DFT-r2SCAN run on Al3BC3 (11-21) (P6_3cm, hexagonal) finished: surface energy = 1.9 J/m^2
DFT-HSE06 run on SrZn2O3 (Cmc2_1, orthorhombic) finished: calculated bandgap = 3.3 eV